Simulation summary

Within r2SCAN, MgPt4CuGa2 in R-3m is found to have a magnitude of e²qQ/h at the Cu site of 1.22 MHz, a maximum copper nuclear quadrupole resonance (NQR) frequency of 0.609 MHz, a gallium electric field gradient (Vzz) of 0.27 ×10²¹ V/m², a (Vxx − Vyy)/Vzz at the Ga site of 0.00, a magnitude of e²qQ/h at the Ga site of 1.10 MHz and a maximum gallium nuclear quadrupole resonance (NQR) frequency of 0.549 MHz. Within r2SCAN+U, MgMo2O5 in Cmcm is found to have a magnitude of e²qQ/h at the Mo site of 7.31 MHz and a maximum molybdenum nuclear quadrupole resonance (NQR) frequency of 2.18 MHz. Within r2SCAN+U, Cu₂As₂O₇ in C2/m, No. 12 is found to have a magnitude of e²qQ/h at the As site of 112 MHz and a maximum arsenic nuclear quadrupole resonance (NQR) frequency of 56.2 MHz. Na₃GaCr₂O₆ in C2/m, No. 12 was studied in r2SCAN+U, where its magnitude of e²qQ/h at the Cr site equals 2.76 MHz and its maximum chromium nuclear quadrupole resonance (NQR) frequency equals 1.38 MHz. Y8CuAl3 in P63mc was studied in r2SCAN, where its magnitude of e²qQ/h at the Al site equals 3.18 MHz and its maximum aluminum nuclear quadrupole resonance (NQR) frequency equals 0.875 MHz. Within r2SCAN+rVV10, Ga₂ZrCl₆ in P2₁/c, No. 14 is found to have a magnitude of e²qQ/h at the Zr site of 6.43 MHz and a maximum zirconium nuclear quadrupole resonance (NQR) frequency of 1.71 MHz. Within r2SCAN, CsOsTaO₆ in Imma, No. 74 is found to have a magnitude of e²qQ/h at the Ta site of 1033 MHz and a maximum tantalum nuclear quadrupole resonance (NQR) frequency of 208 MHz. Na₂NiF₄ in Pbca, No. 61 was studied in r2SCAN+U, where its magnitude of e²qQ/h at the Ni site equals 14.9 MHz and its maximum nickel nuclear quadrupole resonance (NQR) frequency equals 7.47 MHz.